DFT results

[DFT (r2SCAN)] Be6Mn8Si6O24SeS (P23, #195) (remark: not the ground state): net magnetization = 0.87 μB/atom